Simulation summary

monolayer WS2, one impact of a neutral 25 eV Ar atom, incident along the normal, aimed at a point 0.1 Å from the highest W atom, on a line that passes 1.77 Å from S at the top and 1.80 Å from S at the top, slab at 0 K, depths below the host's highest atom, negative above it by r2SCAN molecular dynamics (remark: one trajectory, not a mean) → increase in potential energy at t = 152.9 fs 10.03 eV, increase in potential energy at t = 693.7 fs 9.79 eV
otherwise adsorbate-free InN(11-20) surface, reaction H2O(g) + CH3* → OH* + CH4(g) (exchange with a surface group; the molecule's H atom bonds to the surface group's C atom, and the rest of the molecule stays on the surface) at a surface In atom, a neighbouring N bears H, 1.40 nm² cell by HSE06-D3(BJ)//r2SCAN+rVV10 (remark: not checked against measurements) → binding energy before reaction (negative if bound) -1.33 eV, E(separated products) − E(separated reactants) -0.03 eV
gallium mononitride, defect pair of Li substituting for Ga and In substituting for Ga (LiGa–InGa), charge -2, Cs symmetry, local vibrational mode: the 4th highest of 9, in a phonon gap by DFT (r2SCAN) → proportion of the vibrational mode's kinetic energy localised on the lithium of the defect 0.50, modal KE fraction (N neighbour, 2.03 Å from defect Li) 0.18, modal KE fraction (N neighbour, 2.02 Å from defect Li) 0.10, mode KE fraction on one nearby N 0.07, polar angle θ of the displacement relative to c (defect Li) 27 deg
ScAl7N8 (space group Cm), Pt substituting for Sc (PtSc), an ordered alloy by DD-RSH-CAM → nearest-neighbour Pt–N distance, charge state +3 1.89 Å, magnitude of the Pt displacement from its lattice site for defect charge +3 0.09 Å, nearest-neighbour Pt–N distance, charge state +2 1.95 Å, magnitude of the Pt displacement from its lattice site for defect charge +2 0.11 Å, nearest-neighbour Pt–N distance, charge state +1 1.99 Å, magnitude of the Pt displacement from its lattice site for defect charge +1 0.05 Å
a-InGaZnO (In:Ga:Zn = 1:3:6), Ga atom (with a share of the trapped electrons; neighbours O at 1.86, 1.87 and 1.94 Å; nearest metal Ga at 2.47 Å; 3.95 Å from the defect) at interstitial H (charge -1; as a hydroxyl; nearest metals Zn at 2.4 Å, In at 2.6 Å, Ga at 2.6 Å, Ga at 2.6 Å and Zn at 2.7 Å) by HSE06 on r2SCAN geometries (remark: such values missed their lab check; a learned potential made the glass; metals trap two of the electrons, and in HSE06 such forms are almost never as stable as charge +1) → C_Q (e²qQ/h) of ⁷¹Ga -17.4 MHz, EFG asymmetry parameter η 0.50
non-polar orthorhombic (Pbcn) Hf0.5Zr0.5O2 with Ta on 12.5% of the cation sites and N on 6.25% of the anion sites, stress-free, one quasi-random Hf14Zr14Ta4O60N4 cell by r2SCAN+rVV10 → Ta effective coordination number 5.5, mean bond length at Ta sites 1.998 Å, Hf effective coordination number 5.8, mean bond length at Hf sites 2.083 Å, Zr effective coordination number 5.7, mean bond length at Zr sites 2.098 Å
Al8SbAs7 (space group F-43m), Si substituting for As (SiAs), an ordered alloy, on the 4b site with 4 Al neighbours at a mean 2.48 Å by DFT (r2SCAN) → Q_Bader(Si), q = -1 -2.39 e
dissociation of adsorbed AlI3 into AlI2* and I* on Al-terminated NiAl(100) by optB88-vdW//rev-vdW-DF2 (remark: the same calculation in rev-vdW-DF2 missed its lab check; it probably has a faster way to split) → activation energy from the adsorbed reactant 0.14 eV, transition-state energy relative to the gas-phase reactant -3.04 eV
gaseous Sb(OMe)3, name: trimethoxoantimony by binary-encounter-Bethe (BEB) theory on G0W0 levels//ωB97X-D3(BJ) (remark: not checked against measurements) → total cross section for ionization by electron impact at 100 eV 18.3 Å², total cross section for ionization by electron impact at 200 eV 14.9 Å², total cross section for ionization by electron impact at 500 eV 8.87 Å², total cross section for ionization by electron impact at 1000 eV 5.41 Å²
a-InGaZnO (In:Ga:Zn = 4:1:1), O atom (bonded to 1 In, 1 Ga and 1 Zn; to 2 In, 1 Ga and 1 Zn without the defect; 2.86 Å from the defect) at an O vacancy (charge +2; the missing O was bonded to 2 In and 1 Ga; nearest metals In at 2.5 Å, Ga at 2.6 Å, In at 2.6 Å, In at 3.2 Å and In at 3.5 Å) by LAK on r2SCAN geometries (remark: such values missed their lab check; a learned potential made the glass; the sign means little, as η is near 1) → C_Q(¹⁷O) -4.02 MHz
Al0.5Ga0.5N(10-10) clean surface, reaction Ga(CH3)3(g) → Ga(CH3)2* + CH3* (dissociative adsorption; Ga(CH3)2 goes to the N atom and CH3 to the Ga atom) at two bonded surface atoms (bare Ga and bare N), 1.27 nm² cell by ωB97M-V//r2SCAN+rVV10 (remark: not checked against measurements; one random arrangement of the alloy) → binding energy before reaction (negative if bound) -2.04 eV, energy of reaction, from isolated reactants to product -2.75 eV
hydroxylated α-Al2O3(0001), with 15.3 bridging OH per nm², band of the O-H stretch of OH bonded to two Al (2 modes per cell) at the reacting site before the step O-H* + (O)2HfCl2* → (O)3HfCl* + HCl (earlier: HfCl4 binds at O-H and loses Cl as HCl, then the grafted group loses Cl as HCl to another O-H), 1.4 nm² cell by rev-vdW-DF2 → average length of the bonds undergoing the stretching vibration 0.973 Å
interstitial O atom in the vicinity of the a-HfO2/a-Al2O3 interface, 0.9 Å into the amorphous HfO2 from interface 1, bonded to 1 Hf + 1 O at charge +2, bonded to 2 Al + 1 Hf at charge -2, Fermi level at the VBM of amorphous HfO2, against O2 molecules by HISS (remark: one site in one model; includes a wider rearrangement of the stack; not converged with the cell's size; not checked against measurements) → ΔEf, charge state +1 -1.15 eV, ΔEf, charge state 0 1.02 eV
CH2OH(a) → CHOH(a) + H(a) on the Rh(100) facet by rev-vdW-DF2 → C-H bond length in the transition state (breaking bond) 1.47 Å, modulus of the imaginary harmonic frequency of the transition structure on a rigid slab 618 cm⁻¹, net Bader charge of the adsorbate at the transition state -0.08 e, zero-point vibrational energy correction to the forward reaction barrier -0.16 eV
antimony-doped zinc blende AlN, 4.17 at.% on the cation sublattice, stress-free, one quasi-random Al46Sb2N48 cell by DFT (PBEsol) (remark: not checked against measurements) → cell parameter a 4.406 Å
gallium monophosphide, Ag substituting for Ga (AgGa), net spin 3 μB at charge +1 and 2 μB at charge 0 by HISS (remark: the spin is unsure) → mass-weighted structural difference ΔQ = (Σ mi ΔR_i²)^½ between charge states +1 and 0 1.96 amu^½ Å, maximum displacement of any atom between the q = +1 and q = 0 geometries 0.08 Å
a-HfO2 (6.7 OH/nm²), C atom (bonded to 3 H and N; one of 10 alike) of intact adsorbed Ta(NMe2)5, coverage 0.84 per nm² by r2SCAN on r2SCAN+rVV10 geometries (remark: one small patch, and a learned potential made the glass; a bond of the surface opens) → initial-state Bader charge of C (no core hole) 0.28 e, Bader charge on C in the core-hole state, including the charge of the hole -0.79 e, screening electrons gained by the adsorbate with the core hole (Bader count, which overstates charge transfer) 0.10, CLS_max − CLS_min for C 1s over like atoms (initial state) 0.52 eV
B on Si's site with added H near the interface of nitrided SiO2 on the polar faces of 4H-SiC, 3.7 Å into the 4H-SiC from interface 1, the Si face, (0001), of 4H-SiC against nitrided SiO2 by HISS (remark: one site in one model; shallow levels aren't counted) → thermodynamically stable charge state over the entire 4H-SiC band gap 0.00 e
hexagonal lanthanum sesquioxide, defect pair of Si substituting for La and N substituting for O (SiLa–NO), charge +3, spin 1/2, on the O site with 4 La at a mean 2.39 Å, about C1 symmetry, nucleus: O with 5 La at 2.41 to 2.99 Å, 3.13 Å from the atom with the most spin by hybrid DFT (HSE06) → p-projected spin magnetization within the atom's PAW sphere 0.021 electrons
Ga-Zn-O in the amorphous phase (Ga:Zn at. ratio 1:2), O atom (bonded to 1 Ga and 3 Zn; 2.77 Å from the defect) at an O vacancy holding one H (charge -1; as H on metal; the missing O was bonded to 1 Ga and 2 Zn; nearest metals Zn at 1.5 Å, Ga at 1.6 Å, Zn at 1.9 Å, Ga at 3.2 Å and Zn at 3.2 Å) by DFT (r2SCAN) (remark: not checked against measurements; a learned potential made the glass; metals trap two of the electrons, and in HSE06 such forms are almost never as stable as charge +1; without the cell's charged background, about 0.2 eV higher per unit of positive charge; with the core hole its sign may differ) → initial-state O 1s core-level binding energy shift relative to the O average in the defect-free film 0.02 eV, initial-state oxygen 1s core-electron binding energy minus that of the same atom without the defect -0.07 eV
monoclinic ZrO2 (space group P21/c), Ca on Zr's site next to Ge on Zr's site, in its lowest form at each charge by DD-r2SCAN (remark: not checked against measurements) → lowest principal value of the defect elastic dipole, q = -2, Fermi energy at the valence-band maximum (expansion positive) -6.4 eV, intermediate principal component of the defect elastic dipole in charge state -2, Fermi energy at the valence-band maximum, positive for a defect that expands the host 5.0 eV, largest principal value of the elastic dipole tensor in charge state -2 with the Fermi level at the VBM (positive for lattice expansion) 15.1 eV
reaction CO* → C* + O* on Si-terminated NiSi2(111) precovered with 7.8 CO per nm², 1.15 nm² cell by optB88-vdW//rev-vdW-DF2 (remark: the same calculation in rev-vdW-DF2 missed its lab check on clean surfaces' barriers; the surface itself rearranges; an adsorbed state may be short-lived; the layer has a lower arrangement that the search missed; the layer is metastable) → activation energy from the adsorbed reactant 1.44 eV
a-InGaZnO (In:Ga:Zn = 2:1:1), In atom (neighbours O at 2.08, 2.13, 2.32, 2.37 and 2.49 Å; H at 1.77 Å; nearest metal In at 3.27 Å; 1.77 Å from the defect) at an O vacancy with one H 2.6 Å away (charge -1; as H on metal; the missing O was bonded to 3 In; the metals nearest to the vacant site are In at 1.7 Å, In at 1.8 Å, In at 2.3 Å, In at 3.1 Å and Ga at 3.4 Å) by DFT (r2SCAN) (remark: not checked against measurements; a learned potential made the glass; it may ionize in a larger cell; metals trap two of the electrons, and in HSE06 such forms are almost never as stable as charge +1; without the cell's charged background, about 0.2 eV higher per unit of positive charge; with the core hole its sign may differ) → initial-state In 1s core-level binding energy shift relative to the In average in the defect-free film 0.13 eV, initial-state indium 1s core-electron binding energy minus that of the same atom without the defect -0.20 eV
clean GaAs(110), etch step (*AsCl)(*Cl)GaCl2 → the surface without it + GaCl3(g) (GaCl3 leaving; once the site has reacted with 3 Cl2), 1.35 nm² cell by r2SCAN+rVV10 (remark: its k-points omit Γ, so the gap may be too wide) → pre-reaction highest occupied energy level of the slab with respect to vacuum -6.29 eV, lowest unoccupied level of the slab relative to the vacuum level before reaction -4.58 eV, highest occupied energy level of the slab relative to vacuum after the reaction step and removal of any gaseous product -5.83 eV, lowest unoccupied energy level of the slab relative to vacuum after the reaction step and removal of any gaseous product -4.10 eV